Calculations on Ca2IrCdC [No. 123] with HSEsol yield a cell volume per atom of 20.1 Å3/atom. With optB88-vdW, we obtain for RbLaO2 [R-3m] a CBM effective mass of 0.68 m_e. With DFT (r2SCAN), we obtain for HfSi3O8 [C2/m] a D_calc of 6.108 g/cm³, an average nearest-neighbor distance of 1.805 angstrom, an a-axis length of 8.555 angstrom, a length of lattice vector b of 5.719 angstrom, a c of 4.346 angstrom and a conventional unit cell angle β of 92.37 deg. Calculations on Al3PAs2 [No. 119] (3 GPa) with DFT (r2SCAN) yield a cell volume per atom of 21.3 Å3/atom. Calculations on B2 PdCu [No. 221] (-1% (111) biaxial strain) with HISS yield a density of states within about 0.2 eV of the Fermi energy of 0.177 states/eV per atom, an avg. Fermi velocity v_F of 11.08 10⁵ m/s, a strain energy per atom of 2.761 meV atom⁻¹ and a mean biaxial stress (tension positive) of -3.283 GPa. With PBEsol0, we obtain for MnGa2Se4 (manganese selenogallate) [No. 121] a net spin moment of 0.00 μ_B/atom. With hybrid DFT (HSE06), we obtain for CdAu2Sn [No. 225] a formation enthalpy of -0.04 eV per atom. With DFT (PBEsol), we obtain for Ca2Co2AgAuGe4 [C222] (remark: not the ground state) a net spin moment of 0.23 μ_B/atom. With DFT (r2SCAN), we obtain for AlB3N4 [P-4m2] a formation enthalpy of -1.15 eV per atom. With hybrid DFT (HSE06), we obtain for ordered Na0.5Li1.5BeS2 [No. 8] a lowest optical phonon frequency at Γ (imaginary shown as negative) of 51.26 cm^-1. With rMS-RPBEl, we obtain for Mg3Y2Sc [No. 123] a formation enthalpy of -0.09 eV per atom. Calculations on Rb2MoO2S2 [No. 15] with HSE12s yield a calculated minimum direct band gap of 3.344 eV. With DFT (r2SCAN), we obtain for Cs2RbKS2 [P-4m2] a D_calc of 3.044 g/cm³, an average nearest-neighbor distance of 3.421 angstrom, an a-axis length of 5.597 angstrom, a c of 7.915 angstrom, an average distance between Rb and its 4 nearest neighbours of 3.448 angstrom and an average distance between Cs and its 4 nearest neighbours of 3.428 angstrom. Calculations on Cd2Si2P3As [C2] with DFT (PBEsol) (remark: doubtful) yield a ⟨ε_∞⟩ of 11.63 and a static refractive index n(0) averaged over directions of 3.411. Calculations on B2CS [No. 122] with mTASK yield a hole eff. mass (directional harmonic avg.) of 0.306 m_e. Calculations on Mg4ZnSn [No. 123] with DFT (PBEsol) yield an electrical resistivity at 300 K of 10.1 uOhm cm. Calculations on InCdGaF6 [No. 149] (+2.4% (0001) biaxial strain) with DFT (r2SCAN) yield a lowest optical phonon frequency at Γ (imaginary shown as negative) of 52.06 cm^-1, a ⟨ε_∞⟩ of 2.676, a static refractive index n(0) averaged over directions of 1.636 and a Δn (n_e − n_o) of -0.012. With SevenNet-0 (machine-learned potential), we obtain for BaAg2SiS4 [No. 23] a G_VRH of 13.55 GPa, a Young's modulus E in the Hill approximation of 35.95 GPa, an isotropic Poisson ratio (VRH) of 0.327, a polycrystalline longitudinal elastic wave velocity v_l of 3.448 km s⁻¹, a polycrystalline transverse sound velocity of 1.750 km s⁻¹ and a θ_D from elastic constants of 202.7 K. Calculations on SrRu2As2 [I4/mmm] with PET-OMat-S (machine-learned potential) yield a lowest optical phonon frequency at Γ (imaginary shown as negative) of 88.77 cm^-1. With DFT (LDA), we obtain for Hf2GaO [No. 8] a density of states within about 0.4 eV of the Fermi energy of 0.661 states/eV per atom. Calculations on SnPtS2SeTe [P1] with r2SCAN+D3(BJ) yield a D_calc of 6.767 g/cm³, an average nearest-neighbor distance of 2.509 angstrom, an a-axis length of 6.969 angstrom, a length of lattice vector b of 7.014 angstrom, a c of 7.481 angstrom and an average distance between Pt and its 6 nearest neighbours of 2.517 angstrom. Calculations on NiCuGa [No. 38] with OFR2 yield a density of states within about 0.2 eV of the Fermi energy of 0.378 states/eV per atom. With HISS, we obtain for Al2B3As3Sb2 [No. 44] a cell volume per atom of 18.8 Å3/atom. With hybrid DFT (HSE06), we obtain for Sr2GeO4 (strontium orthogermanate) [No. 11] (2 GPa) a calculated minimum direct band gap of 5.530 eV.